First-principles data

PBEsol run on RhGe2 (space group Fm-3m) finished: lowest optical phonon frequency at Γ (imaginary shown as negative) = 167.8 cm-1